According to r2SCAN, CaMgZnP2 (P3m1) has a density of 3.16 g/cm³, an energy above competing phases of 0 meV/atom and a cohesive energy of 3.41 eV/atom.
At the r2SCAN level, strontium ruthenium boride (SrRuB) (P4/nmm, no. 129) shows a volume of 23.9 Å³ per atom.
According to r²SCAN+D4, hafnium selenide (HfSe<sub>5</sub>) (Cmcm, no. 63) has a magnetic moment of 0.00 μB per atom.
According to a search for surface states (r²SCAN), strontium beryllium nitride (SrBe<sub>2</sub>N<sub>2</sub>) (I4/mcm, no. 140) (remark: may differ on a face or cut of like energy) has a calculated reach of empty surface states into the gap of 1.83 eV, a calculated reach of filled surface states into the gap of 0.00 eV and a calculated part of the gap that surface states fill of 1.83 eV.
At the HSE06 level, Cu<sub>2</sub>BeGeTe<sub>4</sub> (I-42m, no. 121) (remark: without spin-orbit coupling) shows a calculated band gap of 0.21 eV.
According to r2SCAN, KIn5S8 (C2/m) has a density of 4.30 g/cm³, an energy above competing phases of -2 meV/atom and a cohesive energy of 3.49 eV/atom.
According to r²SCAN+rVV10, ordered Mg<sub>0.5</sub>Hg<sub>0.25</sub>Cd<sub>0.25</sub>S (I-4, no. 82) has a shear modulus of 17 GPa and a Young's modulus of 48 GPa.
According to derived from HSE06, and from the study of a defect (r²SCAN+rVV10, against HSE06's band edges, with one trapped carrier's self-interaction removed), an In-for-Cd substitution in cadmium zinc telluride (Cd<sub>2</sub>ZnTe<sub>3</sub>) (Cc, no. 9) has a formation energy of the ionised donor at the conduction-band bottom of 1.02 eV.
According to HSE06, Sr2LuBiO6 (P21/c) has a calculated band gap of 3.60 eV.
At the r2SCAN level, silver tin telluride (Ag<sub>2</sub>SnTe<sub>3</sub>) (Cc, no. 9) shows a volume of 33.6 Å³ per atom.
At the derived from a search for surface states (r²SCAN+rVV10) level, CdGa4As4S (R3m) (remark: may differ on a face or cut of like energy) shows a share of the crystal's semilocal gap that the face keeps of 95 %.
According to r²SCAN+rVV10, the (0 1 0) surface of yttrium rhenium boride (YReB<sub>4</sub>) (Pbam, no. 55) has a work function of 4.25 eV.